Computed values

crystal  symmetry  method  result
TaCr2Si6  C222  r2SCAN meta-GGA  largest spin magnetic moment in an atom-centered sphere 0.69 μB
Nb2Fe3Zn intermetallic  P6_3/mmc, no. 194  r2SCAN meta-GGA  largest spin magnetic moment in an atom-centered sphere 2.39 μB; altermagnetic stabilisation energy, min E_other − min EAM -261 meV per magnetic atom